Calculated properties

At the DFT-r2SCAN level, O on P's site next to P on In's site in zinc-blende InP (F-43m) (charge +3) (remark: such values missed their lab check, which had only other elements; one k-point can split like atoms by about 0.3 eV) shows an initial-state P 2p binding-energy shift from the perfect crystal (one atom 1.4 Å from the defect's centre) of 3.64 eV, an initial-state P 2p binding-energy shift from the perfect crystal (mean over 3 atoms 3.0 Å from the defect's centre) of 1.30 eV, an initial-state In 3d binding-energy shift from the perfect crystal (mean over 3 atoms 3.5 Å from the defect's centre) of 1.29 eV, an initial-state In 3d binding-energy shift from the perfect crystal (mean over 6 atoms 4.3 Å from the defect's centre) of 0.81 eV and an initial-state In 3d binding-energy shift from the perfect crystal (mean over 2 atoms 5.3 Å from the defect's centre) of 0.64 eV.
According to DFT (LDA), polar orthorhombic (Pca21) ZrO2 with La on 6.25% of the cation sites and Mo on 3.12% of the cation sites (stress-free, one quasi-random Zr29La2MoO64 cell, uniform polarization reversal through the tetragonal structure) (remark: the same calculation in r2SCAN+rVV10 missed its lab check; real films switch at far lower fields) has an intrinsic coercive field from the path's steepest slope (forward) of 13.8 MV/cm and an intrinsic coercive field from the path's steepest slope (backward) of 12.5 MV/cm.